{"formula": "β-Si3N4(0001) with 6.0 NH2 and 6.0 NH per nm²", "case": "loss peak (mostly the antisymmetric N-H stretch of hydrogen-bonded NH2 bonded to Hf and Si) in the infrared difference spectrum (after less before, reacting groups only, field normal to the surface, 20 cm-1 line width) of the step N-HfCl3* + NH3 → N-HfCl2(NH2)* + HCl (earlier: HfCl4 binds at N-H and loses Cl as HCl), 1.5 nm² cell", "xc": "r²SCAN+rVV10", "remark": "not checked against measurements; the product may have lower forms", "infrared (IR) absorption intensity lost per simulation cell, as for one line of the same height [km/mol]": 16}
{"formula": "otherwise clean Si(001)-2×1", "case": "loss peak (mostly the Ge-H stretch of GeH bonded to three Si; the higher in wavenumber of 2 such) in the infrared difference spectrum (after less before, reacting groups only, field normal to the surface, 20 cm-1 line width) of the step H* + H* → H2(g) (at neighbouring atoms of two dimers in one row (Ge-H and Ge-H)), 2.4 nm² cell", "xc": "r²SCAN+rVV10", "remark": "not checked against measurements; this method's intensities are noisy on Si and Ge, and weak ones by twofold or more; the product may have lower forms", "infrared (IR) absorption intensity lost per simulation cell, as for one line of the same height [km/mol]": 22}
{"formula": "OH-terminated amorphous SiO2 (4.1 OH nm⁻²)", "case": "loss peak (mostly the O-H stretch of OH bonded to Si) in the infrared difference spectrum (after less before, reacting groups only, field normal to the surface, 20 cm-1 line width) of the step O-H* + SiMe3Cl → O-SiMe3* + HCl, lateral cell size 1.5 nm²", "xc": "r²SCAN+rVV10", "remark": "not checked against measurements; one small patch, and a learned potential made the glass; the product may have lower forms", "infrared (IR) absorption intensity lost per simulation cell, as for one line of the same height [km/mol]": 110}
{"formula": "hydroxylated (-111)-oriented monoclinic HfO2 surface with 2.3 × 10¹⁴ terminal and 2.3 × 10¹⁴ bridging OH per cm²", "case": "loss peak (mostly the O-H stretch of hydrogen-bonded OH bonded to two Hf) in the infrared difference spectrum (after less before, reacting groups only, field normal to the surface, 20 cm-1 line width) of the step O-H* + SiMe3Cl → O-SiMe3* + HCl, lateral cell size 1.3 nm²", "xc": "r²SCAN+rVV10", "remark": "not checked against measurements; the product may have lower forms", "infrared (IR) absorption intensity lost per simulation cell, as for one line of the same height [km/mol]": 37}